Crystal; Symmetry; Method; Theoretical bandgap [eV]
GaMgPd; I4mm; r²SCAN; 0.00